Computed values

sapphire (Al2O3), Mo(i) center, charge +2, spin 1, about S6 symmetry, nucleus: O with 4 Al at 1.89 to 2.13 Å and 1 Mo at 2.07 Å, 2.07 Å from the atom with the most spin, mean of 6 alike
functional: r²SCAN on HSE06 geometries
remark: in a test radical the isotropic part was over 25% off the all-electron value
isotropic ¹⁷O hyperfine coupling a: -2.49 MHz
axial ¹⁷O hyperfine coupling b (A∥ = a + 2b): -2.33 MHz

monoclinic ZrO2 [P21/c], Ta on Zr's site, charge 0, spin 1/2, about C1 symmetry, nucleus: O with 1 Ta at 2.01 Å and 2 Zr at 2.10 to 2.16 Å, 2.01 Å from the atom with the most spin
functional: r²SCAN on HSE06 geometries
remark: in a test radical the isotropic part was over 25% off the all-electron value
isotropic ¹⁷O hyperfine coupling a: 1.21 MHz
axial ¹⁷O hyperfine coupling b (A∥ = a + 2b): -2.20 MHz

o-HfO2 [Pca2_1], N(O)-Sc(Hf) associate, charge +1, spin 1/2, on the O site with 3 Hf at a mean 2.10 Å, about C1 symmetry, nucleus: O with 3 Hf at 2.04 to 2.13 Å, 2.56 Å from the atom with the most spin
functional: HSE06
remark: the electron may be partly the host's own
isotropic ¹⁷O hyperfine coupling a: -9.62 MHz
axial ¹⁷O hyperfine coupling b (A∥ = a + 2b): -5.15 MHz
quadrupole coupling eQVzz/h of ¹⁷O: 1.84 MHz
field-gradient asymmetry η: 0.13
net spin on the atom (in its Voronoi cell): 0.030 electrons
net s spin on the atom (in its PAW sphere): 0.001 electrons